With HSE06 hybrid DFT, we obtain for a (100)-oriented Cu₃In surface (I4/mmm) (3.8 Å film) (remark: doubtful) a density of states N(E) averaged over approximately E_F ± 0.2 eV of 0.283 states/eV per atom.

Calculations on V₂MoS₆ (C2/m) with rVV10 yield a density of states N(E) averaged over approximately E_F ± 0.2 eV of 0.431 states/eV per atom.

Calculations on a (001)-oriented Ti₄CSb₂ surface (I4/mmm) (14.0 Å film) with DFT (PBEsol) yield a density of states N(E) averaged over approximately E_F ± 0.2 eV of 0.984 states/eV per atom.

With HSE06 hybrid DFT, we obtain for CaNiCN (P4/nmm) a density of states N(E) averaged over approximately E_F ± 0.2 eV of 0.207 states/eV per atom.

With r2SCAN+D3(BJ), we obtain for a (001)-oriented Ta₂WGe₃Si₃ surface (C2) (13.2 Å film) a density of states N(E) averaged over approximately E_F ± 0.2 eV of 0.495 states/eV per atom.

Calculations on a (100)-oriented HoRu₂Si₂ surface (I4/mmm) (4.1 Å film) with PBEsol+SOC yield a density of states N(E) averaged over approximately E_F ± 0.2 eV of 1.514 states/eV per atom, a max. atomic spin moment m_s of 3.398 Bohr magnetons and a maximum absolute local orbital moment of 3.717 Bohr magnetons.

Calculations on a (010)-oriented slab of SrMg₅In₆ (about 7 Å thick ({110} on the underlying tetragonal axes), with Sn for the outermost In) with MGGAC (remark: doubtful) yield a density of states N(E) averaged over approximately E_F ± 0.2 eV of 0.520 states/eV per atom.

With vdW-DF-C09, we obtain for a (100)-oriented LaIrAl₃ surface (I4mm) (4.3 Å film) a density of states N(E) averaged over approximately E_F ± 0.2 eV of 0.652 states/eV per atom.

With r2SCAN meta-GGA, we obtain for a (100)-oriented AgCu₉ surface (C2/m) (12.1 Å film) a density of states N(E) averaged over approximately E_F ± 0.2 eV of 0.312 states/eV per atom.

With HSE06 hybrid DFT, we obtain for Fe₅Pt₂PdNi₂ (P4/mmm) a density of states N(E) averaged over approximately E_F ± 0.2 eV of 0.423 states/eV per atom, a spin polarization near the Fermi level of -51.45 % and a max. atomic spin moment m_s of 3.405 Bohr magnetons.

With DFT (PBEsol), we obtain for the (10-10) surface of MgPt2Ga (P63/mmc) (11.0 Å film) a density of states N(E) averaged over approximately E_F ± 0.2 eV of 0.412 states/eV per atom.

With r2SCAN meta-GGA, we obtain for the (110) surface of Ti3TaNb (C2/m) (9.6 Å film) a density of states N(E) averaged over approximately E_F ± 0.2 eV of 1.475 states/eV per atom.

With HSE06 hybrid DFT, we obtain for a (112̄0)-oriented Zr₄RuAlC₂ surface (P6̄m2) (4.9 Å film) a density of states N(E) averaged over approximately E_F ± 0.2 eV of 0.549 states/eV per atom.

With MS-B86bl, we obtain for NbMnIrAl (F4̄3m) a density of states N(E) averaged over approximately E_F ± 0.2 eV of 0.055 states/eV per atom.

Calculations on a (001)-oriented YCo₂In surface (Pmma) (14.1 Å film) with r2SCAN meta-GGA yield a density of states N(E) averaged over approximately E_F ± 0.2 eV of 0.610 states/eV per atom, a spin polarization near the Fermi level of -2.75 % and a max. atomic spin moment m_s of 1.920 Bohr magnetons.

With r2SCAN meta-GGA, we obtain for a (112̄0)-oriented slab of La₂Zr₃Zn₂ (about 8 Å thick (on the ordered crystal's own axes)) a density of states N(E) averaged over approximately E_F ± 0.2 eV of 1.116 states/eV per atom.

Calculations on a (110)-oriented Ti₂Nb₂CN₃ surface (P4mm) (4.3 Å film) with N12 yield a density of states N(E) averaged over approximately E_F ± 0.2 eV of 0.647 states/eV per atom.

With r2SCAN+SOC, we obtain for a (010)-oriented ScPtGa surface (Pnma) (4.3 Å film) a density of states N(E) averaged over approximately E_F ± 0.2 eV of 0.698 states/eV per atom.

With MS-PBEl, we obtain for a (010) film of TiIr (about 8 Å thick ({110} on the underlying tetragonal axes), with Ni for the outermost Ir) a density of states N(E) averaged over approximately E_F ± 0.2 eV of 1.411 states/eV per atom.

With PBEsol+SOC, we obtain for a (001)-oriented slab of YScSb₂ (about 8 Å thick ({110} on the underlying cubic axes)) a density of states N(E) averaged over approximately E_F ± 0.2 eV of 0.274 states/eV per atom.

Calculations on a (110)-oriented Y₄ScS₄ surface (I4/m) (11.9 Å film) with HSE06 hybrid DFT yield a density of states N(E) averaged over approximately E_F ± 0.2 eV of 0.515 states/eV per atom.

With HSEsol, we obtain for a (110)-oriented ZrTi₂Mn surface (P4/mmm) (8.5 Å film) a density of states N(E) averaged over approximately E_F ± 0.2 eV of 0.734 states/eV per atom.

Calculations on the (10-11) surface of Pt3Al2 (P63/mmc) (8.8 Å film) with HSE06 hybrid DFT yield a density of states N(E) averaged over approximately E_F ± 0.2 eV of 0.239 states/eV per atom.

Calculations on a (311)-oriented Ir₂Si surface (Fm3̄m) (11.8 Å film) with r2SCAN+SOC yield a density of states N(E) averaged over approximately E_F ± 0.2 eV of 0.793 states/eV per atom.

Calculations on a (101̄0)-oriented slab of MgZrAl (about 14 Å thick (on the ordered crystal's own axes)) with HSE06 hybrid DFT (remark: doubtful: the average over energy may be far from the value at the Fermi level itself, and can even change the other way) yield a density of states N(E) averaged over approximately E_F ± 0.2 eV of 0.646 states/eV per atom.

Calculations on a (110)-oriented MoRu₂Al surface (P4/mmm) (8.4 Å film) with DFT-LDA yield a density of states N(E) averaged over approximately E_F ± 0.2 eV of 0.801 states/eV per atom.

With HSE06 hybrid DFT, we obtain for IrRh (Pmmn) a density of states N(E) averaged over approximately E_F ± 0.2 eV of 0.842 states/eV per atom.

Calculations on a (101̄1)-oriented slab of magnesium diboride (MgB₂) (about 11 Å thick, with Au for the outermost Mg) with DFT (PBEsol) yield a density of states N(E) averaged over approximately E_F ± 0.2 eV of 0.175 states/eV per atom.

With r2SCAN+SOC, we obtain for the (11-20) surface of Mo2AlC (R3m) (6.0 Å film) a density of states N(E) averaged over approximately E_F ± 0.2 eV of 0.813 states/eV per atom.

With HLE17, we obtain for a 2D sheet of NbW₂MoS₈ (Pm) (1 layer) a density of states N(E) averaged over approximately E_F ± 0.2 eV of 0.325 states/eV per atom.

Calculations on a (101̄0)-oriented Sc₃Pd₂Al₃Si surface (P6̄2m) (12.2 Å film) with BLYP yield a density of states N(E) averaged over approximately E_F ± 0.2 eV of 0.570 states/eV per atom.

Calculations on a (110)-oriented ScRu₂Bi surface (Fm3̄m) (4.5 Å film) with DFT (PBEsol) yield a density of states N(E) averaged over approximately E_F ± 0.2 eV of 0.987 states/eV per atom.